r2SCAN meta-GGA run on tetragonal hafnia, C in an interstitial position finished: Bader charge of the C atom (defect charge -2) = -1.03 e